Computed values

O vacancy near the Si(001)/SiO₂ boundary (model no. 3), 5.7 Å into the amorphous SiO2 from interface 1, total charge 0, reaction: Si-Si + NH3 → Si-NH2 + H-Si by RPBE + transition-state theory with a kT/h prefactor (remark: one path at one site in one model; an end point may not be fully relaxed; may include a change elsewhere in the stack; more than one step, with one saddle converged; not checked against measurements) → log10 of the zero-point-corrected reverse rate per second (at 125 °C) -13.9, log10 of the zero-point-corrected reverse rate per second (at 400 °C) -2.7
missing O atom near the interface of amorphous Hf₀.₅Zr₀.₅O₂ with amorphous SiO₂, 0.3 Å into the amorphous Hf0.5Zr0.5O2 from interface 1, total charge 0, reaction: the O vacancy + H2 → 2 H on its cations by r²SCAN+rVV10 + transition-state theory with a kT/h prefactor (remark: one path at one site in one model; the H2 is bound to the site; not checked against measurements) → log10 of the zero-point-corrected reverse rate per second (at 125 °C) -2.0, log10 of the zero-point-corrected reverse rate per second (at 400 °C) 4.3